Computed values

compound  space group  case  theory  remark  result
Mg₇TiH₁₆  Fm-3m  neutral Ti_Mg (site 2 of 2), 24-atom cell  mBEEF  doubtful  degree of spin polarisation around EF -12.77 %
VNi₂Al  P4/mmm  (110) surface, 3.7 Å film  DFT (PBEsol)  -  electronic DOS in a window of about ±0.2 eV centered on the Fermi energy 1.074 states/eV per atom; degree of spin polarisation around EF 6.57 %; largest local spin magnetic moment μ_spin 0.575 Bohr magnetons
A15 Ti₃Pt  -  -  MACE-MPA-0 (machine-learned potential)  -  bulk elastic modulus 187 GPa
CsVS₃  -  (100) thin film, about 10 Å thick (on the ordered crystal's own axes)  DFT (PBEsol)  -  largest local spin magnetic moment μ_spin 0.720 Bohr magnetons
In3GaSe4  R3m  neutral Se vacancy (site 3 of 4), 32-atom cell, from the pure elements  SG4  doubtful: it includes the strain energy of another functional's geometry  energy of formation 2.51 eV
wolframite-type NiMoO4  P2/c  Be substituting for Ni, 1 in 4  hybrid DFT (HSE06)  not the ground state; doubtful: it includes the strain energy of another functional's geometry  substitution energy E_sub -2.09 eV
zircon-type YVO₄  -  Ga_V, 1 in 8  DFT (r2SCAN)  -  substitution energy E_sub 7.96 eV
ScSi₂NbO₈  I-4  neutral V_Nb, 48-atom cell, from the pure elements  AM05  doubtful: it includes the strain energy of another functional's geometry  energy of formation 16.60 eV
CeSF  P4/nmm  (100) surface, 13.6 Å film  DFT (PBEsol)  -  surface energy γ 0.84 J m⁻²
TiMo₂Ga₂  P4/mbm  (100) surface, 10.0 Å film  hybrid DFT (HSE06)  -  computed energy band gap 0.00 eV
L21 FeCo₂Ge  -  Si_Ge, 1 in 8  DFT (r2SCAN)  -  substitution energy E_sub -0.82 eV
ordered MoS₁.₅Te₀.₅  C2/m  isolated sheet, 1 layer  r2SCAN+D3(BJ)  -  cleavage energy 0.43 J m⁻²
Ti₂WCr₃  P4/mmm  -  vdW-DF-cx  -  electronic DOS in a window of about ±0.4 eV centered on the Fermi energy 1.271 states/eV per atom; degree of spin polarisation around EF -18.33 %; largest local spin magnetic moment μ_spin 1.501 Bohr magnetons
CeTi₂O₆  P-31m  (11-20) surface, 10.1 Å film  DFT (r2SCAN)  -  surface energy γ 1.09 J m⁻²
Hf₂GaAs₃  P-4m2  Hg_Ga, 1 in 8  AM05  doubtful: it includes the strain energy of another functional's geometry  substitution energy E_sub 1.18 eV
TiWMoAl  F-43m  -  PET-OMAD-S (machine-learned potential)  -  lowest zone-center optical phonon frequency (negative if imaginary) 129.2 cm-1
ZrTi₆Sb₆  P6/mmm  Hf_Ti, 1 in 12  PET-OMat-S (machine-learned potential)  -  substitution energy E_sub 0.37 eV
BeCu2Br4  I-42m  Te substituting for Br, 1 in 20  r2SCAN+rVV10  -  total spin magnetic moment of the cell 1 Bohr magnetons; largest local spin magnetic moment μ_spin 0.229 Bohr magnetons
HfS3  P21/m  Ga substituting for Hf, 1 in 8  r2SCAN+D3(BJ)  -  a-axis lattice constant 5.101 angstrom; unit-cell edge length b 3.615 angstrom; unit-cell parameter c 9.048 angstrom; average distance from the dopant site to its 8 nearest neighbors 2.747 angstrom; relative change in volume per atom 1.387 %
CuCoS2  R-3m  (11-20) surface, 11.6 Å film  DFT (r2SCAN)  -  valence band maximum below the vacuum level 5.62 eV
ScNb₂B₄  Immm  (010) surface, 8.4 Å film  hybrid DFT (HSE06)  -  computed energy band gap 0.00 eV
CoCu₃Al  I4mm  (110) surface, 3.8 Å film  hybrid DFT (HSE06)  doubtful: the result may owe much to the strain of another method's geometry  magnetization M 0.38 μ_B/atom
Hf₃Ti₇Ga₃Sb₃  P-62m  neutral Ga_Sb, 32-atom cell, from the pure elements  PET-OMat-S (machine-learned potential)  -  energy of formation 0.32 eV
NbBSe  R-3m  isolated sheet, 2 layers  rev-vdW-DF2  -  electronic DOS in a window of about ±0.2 eV centered on the Fermi energy 0.249 states/eV per atom